Simulation summary

formula, symmetry, method, remark, formation energy [eV per atom], measured
BrCl2Cs3, "P-3m1, trigonal", PBEsol, -, -1.99, -
Ti3Mo3Si4, Amm2, optB86b-vdW, doubtful: it includes the strain energy of another functional's geometry, -0.59, -
K2PdS2, "Cmc2_1, orthorhombic", r²SCAN+D3(BJ)-ATM, doubtful: it includes the strain energy of another functional's geometry, -1.12, -
As2Ba3, "P-3m1, trigonal", N12, -, -0.88, -
As4GeSiZn2, "I-42m, tetragonal", r²SCAN, -, -0.22, -
AlMoSi, "Fdd2, orthorhombic", PBEsol, -, -0.44, -
IrMo, "Amm2, orthorhombic", vdW-DF-cx, doubtful: it includes the strain energy of another functional's geometry, -0.20, -
As7BGa5In, "R3m, rhombohedral", mBEEF, doubtful: it includes the strain energy of another functional's geometry, -0.25, -
B6NP5, Pmm2, PET-OMat-S (machine-learned potential), -, -0.36, -
WGeSi, F222, HSE06, doubtful: it includes the strain energy of another functional's geometry, 0.03, -
CaLaCdCu, F-43m, LDA, -, -0.18, -
GaIn4Pd, "P4/mmm, tetragonal", LDA, doubtful: it includes the strain energy of another functional's geometry, -0.22, -
AlF6Fr2Na, "Fm-3m, cubic", r²SCAN+D4+SOC, -, -3.39, -
AgGaS2, "R3m, rhombohedral", PBEsol, -, -0.37, "AgGaS2 (I-42d): formation enthalpy -302.8 kJ/mol, or -0.7846 eV/atom (298 K, EMF)"
LiScSe2, "R-3m, rhombohedral", r²SCAN, -, -1.85, -
H2HfTe, "R3m, rhombohedral", r²SCAN, -, -0.60, -